DFT results

Crystal  Space group  Functional  Remark  Mixing energy relative to Hf$_{3}$TiO$_{8}$ and Zr$_{3}$TiO$_{8}$ in the I-42m structure [meV per atom]
Hf2ZrTiO8  I-4  PBE  doubtful: it includes the strain energy of another functional's geometry  1.112